Relaxed structures from a DFT study of a Si vacancy near the interface of Si3N4 on Si(111)

They can include metastable forms and reference structures, such as a clean host or a free molecule. Learned potentials proposed many of the starting structures, and made any amorphous part.

A periodic cell (H25N83Si171), relaxed in r2SCAN:
279
Lattice="11.5491 0 0 0 13.3358 0 -0.9832 0.6514 26.3475" pbc="T T T"
Si 1.578 3.374 0.486
Si 7.396 6.485 0.474
Si 11.097 6.666 0.509
Si 3.591 6.908 0.586
Si 11.196 0.296 0.733
Si 5.246 3.588 0.703
Si 1.767 10.162 0.671
Si 5.67 10.197 0.716
Si 3.462 0.165 0.755
Si 9.297 10.22 0.944
Si 9.309 3.372 1.016
Si 7.462 0.185 1.165
Si 1.606 5.671 1.182
Si 11.293 8.98 1.283
Si 7.449 8.838 1.405
Si 3.446 2.361 1.537
Si 3.669 9.083 1.467
Si 1.544 12.377 1.49
Si 5.437 12.396 1.542
Si 7.225 2.482 1.643
Si 5.418 5.734 1.564
Si 11.291 2.396 1.723
Si 9.26 5.635 1.663
Si 9.402 12.408 1.815
Si 1.598 5.66 3.658
Si 11.287 8.971 3.738
Si 3.611 9.018 3.825
Si 7.41 8.96 3.813
Si 3.492 2.354 3.861
Si 5.46 5.694 3.942
Si 1.585 12.365 3.861
Si 5.436 12.382 3.882
Si 7.316 2.41 3.991
Si 11.247 2.36 4.032
Si 9.216 5.649 4.047
Si 9.384 12.374 4.097
Si 1.669 7.862 4.541
Si 3.489 4.569 4.611
Si 9.351 7.914 4.649
Si 3.531 11.241 4.606
Si 7.375 11.241 4.615
Si 1.616 1.23 4.736
Si 5.402 1.265 4.692
Si 11.245 4.61 4.665
Si 5.495 7.916 4.699
Si 11.289 11.175 4.688
Si 9.272 1.291 4.768
Si 7.258 4.537 4.983
Si 1.745 7.794 6.931
Si 3.565 11.258 6.944
Si 5.277 1.534 7.005
Si 3.649 4.319 6.953
Si 11.252 4.615 7.02
Si 9.348 7.942 7.006
Si -0.254 11.206 7.024
Si 7.329 11.362 6.987
Si 1.588 1.233 7.081
Si 9.271 1.275 7.116
Si 5.515 7.911 7.052
Si 7.25 4.49 7.479
Si 1.701 10.069 7.706
Si 9.289 10.206 7.721
Si 1.631 3.477 7.826
Si 3.689 6.6 7.788
Si -0.235 6.828 7.768
Si 5.471 10.172 7.804
Si 3.557 13.479 7.768
Si 11.223 13.461 7.84
Si 7.238 0.324 7.856
Si 9.351 3.478 7.926
Si 7.433 6.814 7.864
Si 5.87 3.663 10.017
Si 1.731 10.187 10.024
Si 9.378 10.221 10.039
Si -0.187 6.84 10.113
Si 3.668 13.523 10.097
Si 1.743 3.531 10.194
Si 3.689 6.762 10.156
Si 7.477 6.905 10.193
Si 5.516 10.213 10.165
Si 7.4 13.544 10.246
Si -0.231 13.56 10.205
Si 9.459 3.484 10.278
Si 3.818 2.472 10.656
Si -0.22 9.107 10.708
Si 3.594 9.016 10.819
Si 1.735 12.419 10.843
Si 9.409 5.759 10.886
Si 7.482 9.132 10.868
Si 9.379 12.411 10.867
Si 1.732 5.764 10.999
Si -0.167 2.448 11.122
Si 5.632 5.759 11.114
Si 5.488 12.396 11.1
Si 7.536 2.397 11.175
Si 3.723 2.412 13.009
Si -0.246 9.103 12.996
Si 3.509 9.05 13.138
Si 9.4 5.824 13.202
Si 7.431 9.116 13.179
Si 9.401 12.375 13.193
Si 1.707 12.458 13.176
Si 1.812 5.82 13.389
Si -0.231 2.583 13.546
Si 5.425 12.341 13.54
Si 7.529 2.338 13.647
Si 5.644 5.753 13.556
Si 1.752 1.388 13.93
Si 9.398 8.069 13.877
Si -0.173 11.278 13.872
Si 5.468 8.109 14.001
Si 7.477 11.282 14.03
Si 3.689 4.502 14.063
Si 1.558 8.076 14.069
Si -0.208 5.047 14.209
Si 3.416 11.134 14.16
Si 9.588 1.086 14.295
Si 5.369 1.243 14.306
Si 7.675 4.682 14.351
H 7.659 11.095 15.502
N 2.03 1.445 15.646
N 9.708 8.235 15.596
N 5.402 8.702 15.628
N 0.168 11.236 15.613
N 3.554 3.889 15.662
H 7.127 2.163 15.788
N -0.509 5.878 15.83
N 1.061 8.441 15.795
N 3.019 10.468 15.804
N 9.879 13.597 15.857
N 4.821 1.253 16.039
H 9.393 9.123 15.978
N 8.117 4.835 16.051
H 1.639 0.717 16.248
H 6.151 8.355 16.225
Si 3.38 2.251 16.276
Si -0.397 7.624 16.317
Si 1.346 10.12 16.314
Si 9.749 5.017 16.644
Si 4.317 9.583 16.625
H -0.287 3.169 16.669
Si -0.557 12.409 16.654
N 7.185 2.264 16.802
N 10.288 3.387 16.843
Si 8.791 13.366 17.193
Si 7.118 3.957 17.261
Si 4.032 4.403 17.259
N 7.067 13.019 17.261
Si 5.971 1.162 17.359
N 5.638 4.628 17.494
H 3.228 7.647 17.502
H 8.209 7.84 17.534
H 3.535 12.437 17.583
H 1.993 5.437 17.654
N 5.236 10.579 17.674
N 9.699 11.914 17.665
N 0.692 13.065 17.705
N 3.667 8.518 17.79
N 3.267 2.872 17.861
N 2.932 5.527 18.028
N 10.86 8.161 18.049
N 1.004 10.411 18.017
Si 6.63 11.511 18.031
H 0.399 0.601 18.137
N 9.619 5.803 18.174
Si 9.648 2.723 18.28
N 9.396 1.049 18.433
Si 9.299 7.426 18.408
N 7.868 10.364 18.527
N 3.238 12.164 18.515
N 8.176 3.62 18.645
Si 1.571 11.944 18.705
H 10.17 5.387 18.917
N 5.141 1.436 18.999
Si 0.103 9.346 19.039
Si 9.263 11.218 19.137
H 0.17 3.511 19.16
Si 4.472 11.159 19.179
Si 4.442 8.379 19.3
Si 3.76 2.554 19.43
N -0.598 2.91 19.429
N 6.136 8.117 19.367
H 7.342 1.069 19.542
N 5.906 12.073 19.478
Si 3.071 5.574 19.741
Si 7.355 9.257 19.676
Si 8.704 0.671 19.942
H 1.663 1.644 19.91
N 8.487 7.777 19.997
N 10.358 10.157 20.011
N 3.707 7.122 20.145
Si 7.79 4.186 20.177
Si 5.591 13.59 20.161
N 4.059 4.156 20.26
N 6.599 5.418 20.285
N 4.139 9.816 20.265
N 8.61 12.331 20.313
N 1.196 9.004 20.356
N 1.507 11.969 20.439
N 2.437 1.983 20.475
N 1.519 6.105 20.542
Si 6.832 7.016 20.47
Si 2.204 7.684 20.837
H 9.088 7.878 20.822
N 9.279 4.529 20.947
Si 10.373 3.165 21
N 9.172 1.821 21.158
N 6.771 3.243 21.234
Si 5.498 4.412 21.218
N 7.208 9.937 21.215
N 4.376 12.956 21.254
Si 1.364 10.492 21.375
N 6.57 0.659 21.565
Si 2.773 12.511 21.61
Si 7.749 11.551 21.712
N 0.329 3.913 21.795
Si 10.218 10.097 21.791
Si 0.659 5.574 21.919
Si 7.608 1.964 21.974
Si 3.772 9.649 22.035
N 6.527 7.357 22.143
Si 2.057 1.963 22.193
N 2.747 10.939 22.336
N 2.732 8.257 22.385
Si 9.415 5.038 22.539
Si 6.606 8.979 22.547
N 0.155 10.43 22.526
N 10.703 6.201 22.552
N 9.126 11.167 22.604
Si 5.49 13.139 22.566
N 2.416 13.679 22.749
N 9.61 8.695 22.773
N 5.17 4.992 22.864
N 6.535 11.896 23.008
H 2.612 5.497 23.097
N 5.082 9.555 23.066
N 0.577 1.906 23.179
N 3.313 2.696 23.241
N 8.038 5.509 23.331
N 1.69 5.887 23.292
N 9.933 3.618 23.423
Si 6.439 6.115 23.392
Si 0.08 3.511 23.491
N 7.796 1.905 23.673
Si 10.474 7.472 23.679
Si 1.974 7.545 23.787
Si 8.906 9.926 23.799
Si 3.284 1.073 24.015
Si 4.371 3.858 23.997
N 4.951 13.909 24.005
N 7.288 9.537 24.085
Si 5.946 10.659 24.073
N 0.422 8.203 24.151
Si 0.194 9.943 24.188
Si 6.338 1.533 24.564
Si 9.102 2.67 24.598
Si 0.566 1.688 24.887
N 5.58 2.991 24.871
N 10.173 10.173 24.915
Si 8.326 5.699 25.015
H 3.906 7.959 24.997
H 2.039 11.175 24.998
N 0.616 3.469 25.158
H 6.26 3.666 25.221
N 6.703 6.445 25.164
N 9.653 6.871 25.16
N 2.957 7.651 25.191
H 4.931 12.251 25.224
H 3.322 5.554 25.324
N 1.135 10.822 25.283
H 10.136 11.1 25.322
N 2.141 0.969 25.365
N 10.328 1.457 25.353
N 3.849 4.691 25.391
N 5.052 11.248 25.38
N 8.509 4.034 25.613
H 7.656 13.353 25.621
N 7.048 0.785 25.878
H 8.126 11.261 25.854

A periodic cell (H25N83Si171), relaxed in r2SCAN:
279
Lattice="11.5491 0 0 0 13.3358 0 -0.9832 0.6514 26.3475" pbc="T T T"
Si 7.424 6.547 0.448
Si 1.607 3.443 0.516
Si 11.133 6.728 0.465
Si 3.612 6.967 0.558
Si 1.783 10.233 0.648
Si 11.225 0.357 0.749
Si 5.261 3.642 0.728
Si 5.676 10.257 0.709
Si 3.493 0.272 0.83
Si 9.312 10.296 0.9
Si 9.335 3.424 1.009
Si 7.493 0.23 1.156
Si 1.638 5.743 1.179
Si 11.302 9.056 1.235
Si 7.475 8.907 1.366
Si 3.678 9.145 1.441
Si 5.438 5.809 1.524
Si 1.578 12.447 1.506
Si 7.247 2.519 1.615
Si 9.316 5.706 1.597
Si 5.464 12.46 1.556
Si 3.468 2.492 1.691
Si 11.319 2.457 1.736
Si 9.432 12.464 1.811
Si 1.681 5.77 3.661
Si 11.301 9.094 3.686
Si 3.631 9.105 3.796
Si 7.466 9.061 3.761
Si 5.514 5.83 3.882
Si 9.354 5.756 3.939
Si 1.637 12.468 3.877
Si 5.469 12.486 3.897
Si 11.305 2.434 4.045
Si 7.373 2.47 3.953
Si 3.542 2.608 4.097
Si 9.421 12.45 4.09
Si 1.654 7.982 4.485
Si 5.554 8.035 4.627
Si 9.395 8.001 4.606
Si 3.567 11.316 4.605
Si 7.414 11.314 4.601
Si 5.457 1.371 4.736
Si 7.403 4.676 4.712
Si 11.336 4.684 4.656
Si 11.329 11.27 4.683
Si 1.677 1.332 4.784
Si 9.321 1.357 4.755
Si 3.562 4.938 4.878
Si 1.69 7.856 6.856
Si 3.578 11.254 6.945
Si -0.203 4.613 7.022
Si 5.475 7.886 6.959
Si 9.362 7.928 6.968
Si -0.237 11.234 7.018
Si 7.385 11.247 6.971
Si 1.665 1.275 7.123
Si 5.487 1.278 7.075
Si 9.322 1.262 7.1
Si 7.402 4.605 7.055
Si 3.576 6.5 7.402
Si -0.241 6.822 7.742
Si 1.698 10.085 7.697
Si 9.34 10.154 7.706
Si 7.418 6.828 7.773
Si 5.466 10.125 7.778
Si 3.593 13.441 7.809
Si 1.685 3.49 7.917
Si 9.368 3.472 7.877
Si -0.275 13.475 7.852
Si 7.391 13.466 7.881
Si 5.581 3.436 7.959
Si 3.614 6.618 9.933
Si 1.693 10.12 10.018
Si 9.343 10.137 10.027
Si -0.233 6.782 10.09
Si 7.403 6.792 10.121
Si 5.475 10.126 10.139
Si 3.622 13.422 10.138
Si -0.269 13.502 10.217
Si 5.588 3.448 10.293
Si 9.342 3.443 10.25
Si 1.627 3.461 10.252
Si 7.39 13.438 10.27
Si 3.551 8.887 10.73
Si -0.257 9.037 10.705
Si 3.606 2.313 10.846
Si 7.434 9.024 10.826
Si 9.348 5.71 10.858
Si 1.686 12.34 10.868
Si 9.361 12.316 10.889
Si 1.689 5.709 10.97
Si -0.298 2.386 11.139
Si 5.523 5.684 11.064
Si 5.457 12.303 11.109
Si 7.464 2.29 11.201
Si -0.28 9.052 12.993
Si 3.6 2.313 13.137
Si 3.472 8.974 13.079
Si 7.393 9.05 13.145
Si 9.348 5.779 13.179
Si 9.372 12.315 13.211
Si 1.665 12.417 13.202
Si 1.777 5.78 13.37
Si 5.577 5.706 13.524
Si 5.393 12.276 13.549
Si -0.306 2.54 13.563
Si 7.471 2.267 13.664
Si 9.36 8.02 13.867
Si -0.206 11.224 13.884
Si 1.658 1.332 14.034
Si 5.426 8.058 13.981
Si 7.443 11.211 14.024
Si 3.633 4.45 14.079
Si 1.527 8.032 14.062
Si 3.38 11.068 14.128
Si -0.254 5.013 14.186
Si 9.532 1.039 14.299
Si 5.306 1.175 14.346
Si 7.624 4.633 14.328
H 7.622 11.004 15.495
N 9.675 8.206 15.586
N 5.378 8.673 15.604
N 0.146 11.202 15.624
N 1.946 1.43 15.743
N 3.52 3.861 15.689
H 7.076 2.153 15.797
N -0.547 5.859 15.802
N 1.037 8.411 15.789
N 3.001 10.419 15.777
N 9.852 13.567 15.856
N 8.075 4.811 16.027
H 9.358 9.098 15.957
N 4.767 1.21 16.077
H 6.135 8.326 16.191
Si 3.331 2.226 16.318
Si -0.426 7.602 16.305
Si 1.332 10.088 16.313
H 1.522 0.762 16.393
H -0.319 3.168 16.649
Si 9.707 5.007 16.619
Si 4.307 9.559 16.61
Si -0.582 12.381 16.655
N 7.136 2.257 16.809
N 10.257 3.383 16.833
Si 8.771 13.353 17.196
Si 7.088 3.948 17.262
Si 4.011 4.39 17.275
N 7.048 13.012 17.264
Si 5.94 1.149 17.379
N 5.615 4.629 17.507
H 3.227 7.627 17.505
H 8.18 7.864 17.533
H 3.514 12.438 17.561
H 1.974 5.422 17.672
N 5.219 10.571 17.657
N 9.673 11.901 17.665
N 0.645 13.049 17.727
N 3.664 8.502 17.784
N 3.247 2.866 17.896
N 2.917 5.523 18.034
N 10.841 8.155 18.041
N 1.004 10.395 18.017
Si 6.611 11.505 18.029
N 9.578 5.808 18.142
H 0.295 0.547 18.194
Si 9.633 2.721 18.274
N 9.387 1.045 18.425
Si 9.274 7.433 18.394
N 7.848 10.363 18.53
N 3.22 12.161 18.493
N 8.161 3.618 18.641
Si 1.557 11.938 18.707
H 10.129 5.389 18.884
N 5.13 1.435 19.021
Si 0.089 9.338 19.035
H 0.157 3.518 19.134
Si 9.243 11.215 19.138
Si 4.45 11.153 19.158
Si 4.437 8.377 19.296
N -0.604 2.914 19.416
N 6.129 8.12 19.37
H 7.338 1.081 19.542
Si 3.755 2.551 19.459
N 5.877 12.069 19.473
Si 3.069 5.575 19.744
Si 7.344 9.26 19.682
Si 8.698 0.675 19.939
H 1.639 1.698 19.94
N 8.478 7.779 19.993
N 10.346 10.159 20.004
N 3.707 7.121 20.143
Si 7.783 4.187 20.175
Si 5.583 13.585 20.173
N 4.054 4.159 20.276
N 6.595 5.422 20.289
N 4.124 9.818 20.255
N 8.595 12.336 20.307
N 1.183 9.006 20.354
N 1.513 11.98 20.443
N 2.437 1.97 20.509
N 1.516 6.115 20.529
Si 6.827 7.019 20.471
Si 2.202 7.692 20.826
H 9.088 7.878 20.812
N 9.276 4.533 20.939
Si 10.377 3.176 20.991
N 9.178 1.827 21.151
N 6.768 3.246 21.237
Si 5.497 4.418 21.228
N 7.202 9.948 21.217
N 4.372 12.979 21.279
Si 1.363 10.499 21.368
N 6.583 0.657 21.567
Si 2.772 12.525 21.636
Si 7.739 11.565 21.712
N 0.326 3.925 21.786
Si 10.211 10.116 21.783
Si 0.656 5.586 21.9
Si 7.617 1.971 21.972
Si 3.771 9.655 22.03
N 6.529 7.369 22.142
Si 2.078 1.965 22.227
N 2.743 10.941 22.337
N 2.734 8.263 22.37
Si 9.423 5.053 22.528
N 10.704 6.226 22.521
N 0.149 10.454 22.513
Si 6.605 8.989 22.55
N 9.121 11.186 22.598
Si 5.495 13.16 22.581
N 9.606 8.716 22.759
N 2.427 13.68 22.804
N 5.177 5.008 22.872
N 6.531 11.906 23.011
H 2.602 5.5 23.098
N 5.079 9.563 23.067
N 0.612 1.949 23.219
N 3.341 2.709 23.25
N 8.049 5.523 23.323
N 1.68 5.898 23.282
N 9.955 3.646 23.425
Si 6.451 6.13 23.389
Si 0.103 3.555 23.502
N 7.821 1.926 23.669
Si 10.483 7.497 23.651
Si 1.974 7.562 23.771
Si 8.905 9.944 23.792
N 4.975 0.602 24.022
Si 4.388 3.875 24.01
Si 3.307 1.102 24.054
N 0.427 8.232 24.133
N 7.288 9.551 24.086
Si 5.941 10.672 24.073
Si 0.199 9.973 24.174
Si 6.366 1.564 24.566
Si 9.125 2.698 24.599
Si 0.597 1.755 24.93
N 5.613 3.023 24.874
N 10.178 10.199 24.901
Si 8.349 5.727 25.005
H 3.92 7.96 24.955
H 2.043 11.214 24.962
N 9.677 6.902 25.129
N 0.636 3.532 25.185
H 6.293 3.7 25.217
N 6.725 6.476 25.152
N 2.964 7.685 25.164
H 4.955 12.292 25.206
H 3.275 5.527 25.334
N 1.135 10.876 25.257
H 10.139 11.137 25.283
N 2.186 1.068 25.43
N 10.355 1.505 25.369
N 3.843 4.692 25.405
N 5.048 11.288 25.369
N 8.531 4.064 25.607
H 7.677 13.368 25.614
H 8.144 11.354 25.812
N 7.08 0.808 25.872

A periodic cell (H25N83Si171, charge +1, net moment 1 μB), relaxed in r2SCAN:
279
Lattice="11.5491 0 0 0 13.3358 0 -0.9832 0.6514 26.3475" pbc="T T T"
Si 1.59 3.384 0.485
Si 7.406 6.493 0.456
Si 11.102 6.678 0.484
Si 3.596 6.919 0.571
Si 11.205 0.305 0.728
Si 5.257 3.596 0.697
Si 1.773 10.174 0.659
Si 5.675 10.202 0.708
Si 3.472 0.178 0.761
Si 9.3 10.232 0.926
Si 9.321 3.38 1.008
Si 7.474 0.187 1.153
Si 1.61 5.687 1.161
Si 11.295 8.994 1.255
Si 7.458 8.845 1.388
Si 5.425 5.75 1.54
Si 3.672 9.094 1.457
Si 1.554 12.388 1.488
Si 5.448 12.402 1.534
Si 3.463 2.377 1.555
Si 7.237 2.482 1.619
Si 9.275 5.648 1.64
Si 11.305 2.406 1.717
Si 9.414 12.415 1.803
Si 1.591 5.692 3.629
Si 11.29 8.992 3.715
Si 3.615 9.04 3.813
Si 7.424 8.971 3.792
Si 3.515 2.375 3.892
Si 5.478 5.731 3.91
Si 1.602 12.379 3.857
Si 5.459 12.384 3.871
Si 7.357 2.42 3.96
Si 11.271 2.372 4.024
Si 9.245 5.672 4.008
Si 9.404 12.382 4.083
Si 1.669 7.891 4.528
Si 3.499 4.621 4.574
Si 9.363 7.927 4.638
Si 7.401 11.244 4.605
Si 3.547 11.262 4.607
Si 1.638 1.243 4.737
Si 5.453 1.28 4.673
Si 11.258 4.621 4.656
Si 5.502 7.945 4.683
Si 11.307 11.189 4.684
Si 9.301 1.295 4.757
Si 7.289 4.563 4.898
Si 3.396 4.664 6.904
Si 1.681 7.867 6.916
Si 3.577 11.257 6.945
Si 5.479 1.202 6.99
Si 11.224 4.613 7.013
Si 9.338 7.916 6.996
Si 5.517 7.953 7.033
Si -0.251 11.235 7.019
Si 7.383 11.291 6.976
Si 1.648 1.256 7.076
Si 9.327 1.271 7.102
Si 7.233 4.489 7.332
Si 1.689 10.113 7.718
Si 9.326 10.169 7.728
Si -0.25 6.821 7.773
Si 3.632 6.789 7.82
Si 7.4 6.795 7.846
Si 5.488 10.189 7.812
Si -0.273 13.486 7.847
Si 3.586 13.468 7.806
Si 1.611 3.494 7.853
Si 9.31 3.469 7.913
Si 7.394 13.521 7.892
Si 1.716 10.184 10.037
Si 9.373 10.199 10.046
Si 5.766 3.598 10.127
Si -0.209 6.831 10.116
Si 3.664 13.492 10.131
Si 1.706 3.536 10.219
Si 3.656 6.784 10.183
Si 7.454 6.877 10.177
Si 5.513 10.202 10.173
Si -0.231 13.557 10.214
Si 9.418 3.48 10.269
Si 7.418 13.504 10.279
Si 3.742 2.43 10.705
Si -0.228 9.093 10.72
Si 3.583 9.03 10.842
Si 9.386 5.75 10.886
Si 7.472 9.105 10.865
Si 1.723 12.407 10.864
Si 9.395 12.385 10.89
Si 1.708 5.767 11.015
Si -0.207 2.445 11.129
Si 5.601 5.753 11.11
Si 5.494 12.376 11.123
Si 7.517 2.369 11.182
Si 3.694 2.396 13.046
Si -0.252 9.094 13.006
Si 9.387 5.818 13.202
Si 3.5 9.054 13.155
Si 7.425 9.104 13.178
Si 9.405 12.362 13.212
Si 1.699 12.453 13.195
Si 1.802 5.819 13.402
Si -0.249 2.586 13.554
Si 5.629 5.746 13.559
Si 5.424 12.331 13.56
Si 7.516 2.325 13.656
Si 9.391 8.062 13.882
Si -0.176 11.267 13.887
Si 1.727 1.378 13.959
Si 5.461 8.107 14.006
Si 7.477 11.268 14.038
Si 3.675 4.496 14.073
Si 1.551 8.074 14.082
Si -0.221 5.048 14.214
Si 3.411 11.133 14.178
Si 9.58 1.08 14.304
Si 5.356 1.232 14.322
Si 7.666 4.674 14.351
H 7.664 11.069 15.507
N 9.702 8.232 15.598
N 5.401 8.696 15.632
N 0.169 11.232 15.623
N 2.009 1.441 15.67
N 3.543 3.882 15.668
H 7.112 2.157 15.789
N -0.519 5.877 15.828
N 1.057 8.438 15.802
N 3.018 10.463 15.814
N 9.874 13.592 15.858
N 4.809 1.246 16.048
N 8.111 4.828 16.046
H 9.38 9.116 15.982
H 6.15 8.348 16.228
H 1.613 0.724 16.284
Si 3.368 2.245 16.29
Si -0.404 7.623 16.324
Si 1.346 10.116 16.326
Si 9.741 5.014 16.646
Si 4.316 9.577 16.633
H -0.287 3.176 16.674
Si -0.559 12.405 16.662
N 7.177 2.259 16.801
N 10.283 3.385 16.837
Si 8.785 13.362 17.195
Si 7.112 3.952 17.261
Si 4.027 4.4 17.265
N 7.062 13.015 17.261
Si 5.965 1.157 17.367
N 5.634 4.625 17.489
H 3.229 7.639 17.507
H 8.206 7.844 17.536
H 3.534 12.436 17.584
H 1.99 5.435 17.66
N 5.234 10.577 17.677
N 9.694 11.91 17.665
N 0.685 13.066 17.714
N 3.665 8.513 17.794
N 3.262 2.871 17.87
N 2.931 5.528 18.029
N 1.003 10.41 18.024
Si 6.628 11.508 18.036
N 10.857 8.159 18.051
H 0.378 0.592 18.157
N 9.611 5.803 18.172
Si 9.646 2.719 18.276
N 9.395 1.046 18.431
Si 9.295 7.427 18.41
N 7.866 10.362 18.529
N 3.236 12.164 18.516
N 8.174 3.617 18.641
Si 1.57 11.945 18.712
H 10.147 5.381 18.922
N 5.14 1.435 19.003
Si 0.101 9.344 19.044
H 0.167 3.516 19.149
Si 9.26 11.216 19.138
Si 4.47 11.158 19.181
Si 4.442 8.377 19.303
Si 3.76 2.552 19.438
N -0.594 2.907 19.42
N 6.137 8.117 19.367
H 7.344 1.069 19.544
N 5.904 12.071 19.482
Si 3.072 5.574 19.742
Si 7.354 9.256 19.678
Si 8.706 0.669 19.943
H 1.654 1.664 19.913
N 8.486 7.776 19.998
N 10.356 10.157 20.011
N 3.71 7.119 20.148
Si 7.79 4.183 20.173
Si 5.592 13.589 20.165
N 4.06 4.155 20.261
N 6.6 5.416 20.282
N 4.138 9.814 20.267
N 8.609 12.33 20.313
N 1.194 9.003 20.358
N 1.509 11.97 20.444
N 2.438 1.977 20.481
N 1.52 6.106 20.536
Si 6.832 7.014 20.467
Si 2.205 7.684 20.835
H 9.088 7.877 20.823
N 9.281 4.526 20.94
Si 10.377 3.164 20.991
N 9.177 1.821 21.156
N 6.772 3.24 21.23
Si 5.5 4.41 21.215
N 7.209 9.938 21.217
N 4.377 12.959 21.26
Si 1.366 10.492 21.376
N 6.574 0.657 21.567
Si 2.775 12.511 21.616
Si 7.749 11.553 21.713
N 0.329 3.913 21.788
Si 10.217 10.102 21.79
Si 0.659 5.575 21.909
Si 7.613 1.965 21.97
Si 3.772 9.647 22.036
N 6.529 7.357 22.141
Si 2.064 1.959 22.197
N 2.748 10.937 22.339
N 2.732 8.255 22.383
Si 9.42 5.039 22.531
N 10.703 6.206 22.538
Si 6.607 8.977 22.547
N 0.154 10.434 22.525
N 9.126 11.172 22.606
Si 5.493 13.14 22.569
N 9.61 8.699 22.769
N 2.419 13.677 22.761
N 5.174 4.99 22.862
N 6.536 11.896 23.01
H 2.607 5.492 23.097
N 5.083 9.551 23.068
N 0.586 1.914 23.183
N 3.32 2.696 23.242
N 8.041 5.506 23.323
N 1.685 5.885 23.289
N 9.943 3.626 23.425
Si 6.442 6.115 23.383
Si 0.089 3.52 23.488
N 7.803 1.911 23.67
Si 10.477 7.476 23.665
Si 1.972 7.545 23.78
Si 8.907 9.928 23.797
Si 3.292 1.076 24.019
Si 4.377 3.858 23.994
N 4.959 13.912 24.01
N 0.422 8.206 24.15
N 7.29 9.536 24.087
Si 5.947 10.658 24.07
Si 0.195 9.946 24.183
Si 6.347 1.538 24.56
Si 9.11 2.675 24.592
Si 0.575 1.698 24.889
N 5.589 2.996 24.875
N 10.175 10.18 24.916
Si 8.333 5.7 25.003
H 3.907 7.964 24.98
H 2.04 11.184 24.982
N 9.656 6.875 25.146
N 0.627 3.477 25.162
H 6.275 3.674 25.207
N 6.71 6.446 25.157
N 2.959 7.657 25.182
H 4.931 12.254 25.215
H 3.318 5.551 25.319
N 1.138 10.829 25.275
H 10.14 11.12 25.295
N 2.152 0.983 25.375
N 10.337 1.465 25.353
N 3.85 4.691 25.388
N 5.052 11.252 25.377
N 8.518 4.039 25.608
H 7.657 13.343 25.606
H 8.124 11.277 25.84
N 7.061 0.783 25.87
